When TaMoN [P4/nmm] is calculated with PET-OMAD-S (machine-learned potential), the G<sub>VRH</sub> is 160.1 GPa, the Hill-averaged Young's modulus is 409.1 GPa, the elastic stiffness c11 is 481.8 GPa, the elastic stiffness c12 is 286.6 GPa, the elastic stiffness c13 is 170.2 GPa and the elastic stiffness c33 is 548.5 GPa.
When Hg3CdSe2Te2 [R3m] is calculated with PET-MAD-S 1.6 (machine-learned potential), the G<sub>VRH</sub> is 12.08 GPa, the Hill-averaged Young's modulus is 33.06 GPa, the elastic stiffness c11 is 62.27 GPa, the elastic stiffness c12 is 32.32 GPa, the elastic stiffness c13 is 30.10 GPa and the elastic stiffness c33 is 66.48 GPa.
We ran SevenNet-l3i5 (machine-learned potential) on YScHf [I4mm] and found that its G<sub>VRH</sub> is 16.05 GPa, its Hill-averaged Young's modulus is 44.63 GPa, its elastic stiffness c11 is 91.69 GPa, its elastic stiffness c12 is 45.01 GPa, its elastic stiffness c13 is 61.92 GPa and its elastic stiffness c33 is 96.53 GPa.
We ran PET-MAD-S 1.6 (machine-learned potential) on MgLa<sub>4</sub>Al [P4/mmm] (remark: doubtful: it relaxed to a cell whose proportions differ from the given one's by over 8%) and found that its G<sub>VRH</sub> is 10.01 GPa, its Hill-averaged Young's modulus is 27.24 GPa, its elastic stiffness c11 is 46.96 GPa, its elastic stiffness c12 is 45.38 GPa, its elastic stiffness c13 is 30.15 GPa and its elastic stiffness c33 is 28.43 GPa.
When KAcSeTe [R3m] is calculated with PBEsol, the G<sub>VRH</sub> is 16.29 GPa, the Hill-averaged Young's modulus is 40.87 GPa, the elastic stiffness c11 is 57.03 GPa, the elastic stiffness c12 is 17.81 GPa and the elastic stiffness c13 is 17.24 GPa.
When V<sub>10</sub>NiPt [P-1] is calculated with MACE-MPA-0 (machine-learned potential), the G<sub>VRH</sub> is 59.84 GPa, the Hill-averaged Young's modulus is 163.7 GPa, the highest Γ-point phonon frequency of the simulation cell is 279.2 cm⁻¹, the ν<sub>VRH</sub> is 0.367, the isotropic aggregate V<sub>P</sub> is 6.011 km/s and the transverse acoustic velocity v<sub>T</sub> in polycrystalline form is 2.751 km/s.
We ran Stillinger-Weber (force field) on Cd<sub>5</sub>SSe<sub>4</sub> [I-4] and found that its G<sub>VRH</sub> is 33.05 GPa, its Hill-averaged Young's modulus is 82.60 GPa, its elastic stiffness c11 is 94.94 GPa, its elastic stiffness c12 is 33.04 GPa, its elastic stiffness c13 is 36.87 GPa and its elastic stiffness c33 is 91.18 GPa.
We ran PBEsol on BaAg<sub>2</sub>S<sub>2</sub> [P-3m1] and found that its G<sub>VRH</sub> is 20.16 GPa, its Hill-averaged Young's modulus is 54.58 GPa, its elastic stiffness c11 is 100.7 GPa, its elastic stiffness c12 is 41.21 GPa and its elastic stiffness c13 is 42.87 GPa.